Calculated properties

We ran r2SCAN+U+rVV10 on MnTlRbCl4 (space group P21/m, no. 11) and found that its m_e* is 1.10 mₑ.